Computed values

CoPd7 intermetallic (space group I4/mmm), (114) face
functional: RPBE
surface energy per unit area: 1.14 J/m2

Hf9N4S8 (02-21) (space group P-3m1)
functional: DFT (r2SCAN)
surface energy per unit area: 0.99 J/m2

hafnium palladium germanide (HfPdGe) (space group F-43m), (110) face
functional: DFT (r2SCAN)
surface energy per unit area: 2.09 J/m2

nickel aluminum silicide (Ni5AlSi) (space group P4/mmm), (312) face
functional: DFT (r2SCAN)
surface energy per unit area: 2.21 J/m2

cadmium beryllium selenide (CdBe2Se3) (space group Cmc2_1), (310) face
functional: DFT (r2SCAN)
surface energy per unit area: 0.42 J/m2

Ca3Li4Si2N6 (001) (space group C2/m)
functional: r2SCAN+rVV10
remark: may be polar
surface energy per unit area: 1.58 J/m2

Ni2Sr2GeP (011) (space group P2_1), no spin
functional: DFT (r2SCAN)
surface energy per unit area: 0.99 J/m2

ordered MgTe0.75S0.25 (100) (space group Pmm2)
functional: r2SCAN+rVV10
surface energy per unit area: 0.49 J/m2

Hf2RuPb2 (space group I4/mmm), (001) surface
functional: DFT (r2SCAN)
surface energy per unit area: 0.19 J/m2

titanium osmium tin germanide (Ti2Os4SnGe) (space group P4/mmm), (111) face
functional: DFT (r2SCAN)
surface energy per unit area: 2.54 J/m2

LaCuO3 (space group R-3c), (10-17) surface
functional: r2SCAN+U
remark: may be polar
surface energy per unit area: 1.38 J/m2

Zr2VAl3 (space group Cmcm), (100) surface
functional: DFT (r2SCAN)
surface energy per unit area: 1.97 J/m2

Y3ThCu8 intermetallic (space group Pmm2), (120) face
functional: DFT (r2SCAN)
surface energy per unit area: 1.34 J/m2

Hf2Sn intermetallic (space group P6_3/mmc), (10-10) face
functional: DFT (r2SCAN)
surface energy per unit area: 1.68 J/m2

HfAgCsTe2S (10-1) (space group P2_1/m)
functional: r2SCAN+rVV10
remark: may be polar
surface energy per unit area: 0.66 J/m2

copper palladium oxide (CuPd7O12) (space group P2/m), (001) face
functional: DFT (r2SCAN)
surface energy per unit area: 0.86 J/m2